Simulation summary

| formula | system | functional | remark | theoretical mean energy of the third-lowest majority-spin in-gap impurity band relative to the VBM [eV] | theoretical bottom of the third-lowest majority-spin impurity band in the gap (above the valence band edge) [eV] | theoretical top of the third-lowest majority-spin impurity band in the gap (above the valence band edge) [eV] | filling fraction of the third-lowest majority-spin impurity band inside the gap [%] | share on W of the third-lowest majority-spin impurity band in the gap [%] | share on W's neighbors of the third-lowest majority-spin impurity band in the gap [%] |
|---|---|---|---|---|---|---|---|---|---|
| Pmc21 MgZnO2 doped with 1.3×10^21 cm^-3 W on Zn sites (6.25% substitution) | ordered alloy, periodic array of neutral dopants, at the undoped r2SCAN lattice, site symmetry 1, no spin-orbit coupling | HSE06 on r²SCAN geometries | not checked against measurements; another form is close in energy, and other methods may prefer it | 2.74 | 2.73 | 2.75 | 100 | 69 | 17 |